DFT results

| Crystal | Symmetry | Theory | Result |
|---|---|---|---|
| hexagonal Mg3Ir3Ga2B | P-62m | DFT-r2SCAN | number of 5d electrons per iridium atom in filled states 8.2; normalized first moment of the occupied Ir 5d projected density of states about E_F -3.19 eV; number of 4s electrons per gallium atom in filled states 1.4; normalized first moment of the occupied Ga 4s projected density of states about E_F -7.26 eV; number of 4p electrons per gallium atom in filled states 2.9; normalized first moment of the occupied Ga 4p projected density of states about E_F -3.62 eV |
| tetragonal La2Ni2Cu | P4/mbm | DFT-r2SCAN | number of 5d electrons per lanthanum atom in filled states 2.5; normalized first moment of the occupied La 5d projected density of states about E_F -2.21 eV; number of 4f electrons per lanthanum atom in filled states 0.2; normalized first moment of the occupied La 4f projected density of states about E_F -1.61 eV; number of 3d electrons per nickel atom in filled states 8.9; normalized first moment of the occupied Ni 3d projected density of states about E_F -1.78 eV |
| monoclinic Ba4ErRu3O12 | Cm | DFT-r2SCAN | number of 5p electrons per barium atom in filled states 5.9; barium 5p band centre (filled states only, valence band top at zero) -12.30 eV; number of 5d electrons per erbium atom in filled states 1.3; erbium 5d band centre (filled states only, valence band top at zero) -4.01 eV; number of 4d electrons per ruthenium atom in filled states 5.8; ruthenium 4d band centre (filled states only, valence band top at zero) -4.33 eV |
| monoclinic CuFe2O2(PO4)2 | P2_1/c | r²SCAN+U | number of 2p electrons per oxygen atom in filled states 5.0; normalized first moment of the occupied O 2p projected density of states about E_F -3.09 eV |